Simulation summary

Within r²SCAN, M-type LuTaO4 (#15) (+2% isotropic strain within the (100) plane) (remark: doubtful) is found to have an average electron effective mass of 1.51 m₀. ZrS3 (#63) (uniaxial [001] strain of +1%) was studied in rev-vdW-DF2, where its average electron effective mass equals 0.78 m₀.